According to SOGGA11, a neutral vacant Ge site (Va_Ge) (site 6 of 8) in SnGe8Si3 in Pmm2 (24-atom supercell) has a theoretical gap between filled and empty levels of 0.000 eV.
At the EAM (force field) level, Fe2Pt2Cu5Ni in Pm shows a transverse speed of sound in a polycrystal of 1.881 km/s and an elastic Debye temperature of 274.8 K.
According to HISS, a (110)-oriented surface of La2Se3 in P2_1/m (t_film = 11.3 Å) has a theoretical band gap of 2.26 eV. When bulk La2Se3 (I-43d) is measured, the band gap is 2.3 eV.
At the rVV10 level, an atomically thin sheet of TaSe2 in Cmce (1-layer-thick film) shows an energy of formation of -0.63 eV per atom.
According to r2SCAN meta-GGA, MgLa2Y in C2/m has a density of states within about 0.4 eV of the Fermi level of 1.185 states/eV per atom.
At the r²SCAN+SOC level, In replacing Ga (In_Ga) (9-fold site) in CaNiGa6 in P4/mmm (substitution level 1/24) (remark: doubtful: it includes the strain energy of another functional's geometry) shows a substitution energy of 0.37 eV.
At the HSE06 hybrid DFT level, a (10-10)-oriented surface of Cu5Si in P-62m (t_film = 7.6 Å) shows a theoretical band gap of 0.00 eV.
At the r²SCAN+rVV10 level, Rh7Ge in Pmm2 shows a density of states within about 0.4 eV of the Fermi level of 1.252 states/eV per atom.
At the r2SCAN meta-GGA level, Ga replacing Rh (Ga_Rh) in Sr3RhN3 in P6_3/m (substitution level 1/4) shows a substitution energy of -1.02 eV.
According to r²SCAN+D3(BJ), a neutral interstitial N atom (N_i) in Sc2HfIr9 in P4/mmm (24-atom supercell) has a density of states within about 0.4 eV of the Fermi level of 0.652 states/eV per atom.
According to r²SCAN+rVV10, In replacing Mn (In_Mn) in BaSrMnO4 in I4mm (substitution level 1/4) has a net spin moment of the cell of 2.069 μB and a largest spin moment on one atom of 2.560 μB.
At the v2-sregTM level, the (11-20) surface of In2Ga2BAs5 in R3m (6.0 Å film) shows an electron affinity of 4.47 eV.